TiSnS4 [P2221], 2 + 2 superlattice; r2SCAN meta-GGA; mean distance from Ti to its 4 nearest neighbours 2.275 Å